First-principles data

Formula  Space group  Case  Functional  Result
CaF2  Fm-3m  Na on Ca's site next to interstitial H  HSE06 hybrid DFT  metastable acceptor ionization energy (0/1−) 7.42 eV; metastable (0/1−) thermodynamic transition level below the conduction band edge 2.03 eV; metastable (1−/2−) thermodynamic transition level above the valence band edge 6.08 eV; metastable (1−/2−) thermodynamic transition level below the conduction band edge 3.37 eV
BaBiSbO₆  P3̄1c, no. 163  O-site N (N_{O})  HSE06 hybrid DFT  (3+/2+) thermodynamic transition level above the valence band edge 0.44 eV; (3+/2+) thermodynamic transition level below the conduction band edge 2.92 eV; (2+/1+) thermodynamic transition level above the valence band edge 1.40 eV; (2+/1+) thermodynamic transition level below the conduction band edge 1.96 eV; (1+/0) thermodynamic transition level above the valence band edge 1.97 eV; donor ionization energy (1+/0) 1.39 eV